Crystal & Symmetry & Case & Method & Remark & Magnetic moment [μ_B/atom] \\
\hline
Ti₂Co₃Cu & R-3m & - & mBEEF & doubtful & 0.3 \\
NiMn₂TiO₆ & R3 & - & DFT-LDA & - & 0.4 \\
Ta₃Fe₅ & R32 & - & GGA-PBEsol & - & 0.7 \\
Mg₂Pt₉Ir & P4/mmm & - & vdW-DF2 & doubtful & 0.0 \\
Fe₂Co₅Ni & I4/mmm & ε = -3% along [001], all other strain components zero & HSE & doubtful: the cells may be in different spin or electronic states, so their differences needn't come from the stated change & 2.0 \\
MnPdO4 & P21/c & - & SOGGA11 & - & 0.0 \\
Sc₂CrCo₉ & P4/mmm & - & GGA-PBEsol & doubtful & 0.7 \\
PbPr₂Sc₂O₇ & I4/mmm & - & GGA-PBEsol & - & 0.3 \\